| compound | system | functional | remark | isotropic ¹³C hyperfine coupling a [MHz] | axial ¹³C hyperfine coupling b (A∥ = a + 2b) [MHz] |
|---|---|---|---|---|---|
| monoclinic ZrO2 | point defect C_O, charge +3, spin 1/2, on the O site with 3 Zr at a mean 2.09 Å, about C1 symmetry, nucleus: C with 2 O at 1.38 to 1.39 Å and 3 Zr at 2.33 to 2.64 Å, part of the defect and with the most spin | r2SCAN on HSE06 geometries | in a test radical the isotropic part was over 25% off the all-electron value | 135 | 58.1 |